fourfold-coordinated F next to Ti in HfO2 at Δμ(O) = −4.5 eV
functional: VASP (PBEsol, Makov-Payne)
remark: Fermi level 2 eV below the conduction edge
defect formation energy: -1.52 eV